At the r2SCAN+rVV10 level, Ru adatom on free-standing monolayer 2H-WSe2 shows a lowest-energy charge state for a mid-gap Fermi level of 0.00 e.
At the dielectric-dependent range-separated hybrid r2SCAN level, O adatom on free-standing monolayer GaSe (remark: a charge is only barely stable) shows a lowest-energy charge state for a mid-gap Fermi level of 0.00 e, a most positive stable charge state of 0.00 e and a most negative stable charge state of -2 e.
At the HSE06 level, O_ad on the S-terminated surface of free-standing monolayer MoSSe (Janus 2H) shows a lowest-energy charge state for a mid-gap Fermi level of 0.00 e and a sole thermodynamically stable charge of 0.00 e.
At the r2SCAN+rVV10 level, an H atom at an interstitial site inside a suspended 2H-MoTe2 monolayer shows a lowest-energy charge state for a mid-gap Fermi level of 1 e.
According to r2SCAN+rVV10, free-standing hexagonal BN monolayer with one B atom replaced by Nb has a lowest-energy charge state for a mid-gap Fermi level of 0.00 e.
At the rev-vdW-DF2 level, Sb on Sn's site beside a vacancy of S in free-standing monolayer 1T-SnS2 shows a lowest-energy charge state for a mid-gap Fermi level of 1 e.
At the rev-vdW-DF2 level, an adatom of Cu on free-standing monolayer 2H-MoS2 shows a lowest-energy charge state for a mid-gap Fermi level of 1 e.
According to r2SCAN+rVV10, the Si-on-N defect at an inner N position in a single layer of WSi2N4 in vacuum has a lowest-energy charge state for a mid-gap Fermi level of -1 e.
At the rev-vdW-DF2 level, Cs adatom on free-standing monolayer 2H-WS2 (remark: a further charge may be stable) shows a lowest-energy charge state for a mid-gap Fermi level of 1 e.
At the dielectric-dependent range-separated hybrid r2SCAN level, a vacancy of Pd in free-standing monolayer PdSe2 (pentagonal) (remark: a charge is only barely stable) shows a lowest-energy charge state for a mid-gap Fermi level of 0.00 e, a most positive stable charge state of 1 e and a most negative stable charge state of -2 e.
According to dielectric-dependent range-separated hybrid r2SCAN, a vacancy of Mo beside an adatom of H in free-standing monolayer 2H-MoSe2 has a lowest-energy charge state for a mid-gap Fermi level of 0.00 e, a most positive stable charge state of 1 e and a most negative stable charge state of -2 e.
According to dielectric-dependent range-separated hybrid r2SCAN, O adatom on free-standing monolayer TiS3 (remark: a further charge may be stable) has a lowest-energy charge state for a mid-gap Fermi level of 0.00 e, a most positive stable charge state of 1 e and a most negative stable charge state of 0.00 e.